With LAK, we obtain for MnP-type NiSi a DOS within ~0.2 eV of E_F of 0.273 states/eV per atom.
With DFT-PBE, we obtain for LaNiSi (#109) ((001) in-plane biaxial strain of -1%) a DOS within ~0.2 eV of E_F of 0.726 states/eV per atom.
Calculations on TiMoN2 (#187) (-3% biaxial (10-10) strain at constant perpendicular cell length) with DFT-PBE yield a DOS within ~0.2 eV of E_F of 0.371 states/eV per atom, a mean Fermi velocity ⟨v_F⟩ of 2.250 10⁵ m/s, a strain-induced change in total energy of 47.29 meV per atom and a mean in-plane stress σ_∥ (positive = tensile) of -27.17 GPa.
With DFT-PBE, we obtain for La2AgCuGe4 (#115) a DOS within ~0.2 eV of E_F of 0.784 states/eV per atom.